DFT results

Ag5Zn2 (No. 15) by r2SCAN meta-GGA → CIELAB lightness 96, CIE 1976 a* coordinate -1, b* value 7, C* (CIELAB color) 7
MoRu2Zn (P4/mmm) by r2SCAN meta-GGA → CIELAB lightness 82, CIE 1976 a* coordinate -3, b* value 2, C* (CIELAB color) 3